Computed values

Hf3Zr3TiN7 [I4mm], phosphorus substituting for nitrogen (P_N) (site 5 of 7), 14.3% P doping by DFT (LDA) → N(E) within ~0.4 eV of E_F 0.360 states/eV per atom